Calculated properties

gas-phase ion-pair formation e⁻ + nBu → nPr⁺ (rearranged) + CH2⁻ + e⁻, parent molecule: butyl radical by CCSD(T)//ωB97X-D3(BJ) (remark: not checked against measurements) -> thermochemical threshold at 0 K 10.81 eV